a-SiO2 slab with 4.1 surface OH per nm², reaction [C11H19O2]* + Hf(NMe2)4 → NMe2* + [C11H19O2]Hf(NMe2)3* (Hf(NMe2)4 = tetrakis(dimethylamido)hafnium) at a full inhibitor layer of 2,2,6,6-tetramethyl-3,5-heptanedione (enol) (bound by Hthd + OH* → C11H19O2* + H2O; 1.4 per nm²), less one molecule per cell,, 1.45 nm² cell, gas at 10 Pa; transition-state theory on optB88-vdW//r2SCAN+rVV10 (remark: not checked against measurements; from a constrained structure, not a true saddle; one patch of a glass that a learned potential made; the slab has a lower form; with estimated vibrations); log10[k(250 °C)/s⁻¹] for the adsorbed precursor state reacting: -7.9